First-principles data

Q: What does r2SCAN give for SnAl2ZnSb4(110) surface (space group I-42m)?
A: The surface energy γ is 0.60 J m-2.

Task: estimate the r2SCAN result for BeMgTe2(110) surface (space group Pna21).
Answer: surface energy γ 0.32 J m-2

Task: estimate the r2SCAN result for In5La3O12(211) surface (space group Ia-3d) (remark: may be polar).
Answer: surface energy γ 1.33 J m-2

Q: What does r2SCAN give for the (103) surface of KPbSb (space group Pnma) (remark: may be polar)?
A: The surface energy γ is 0.26 J m-2.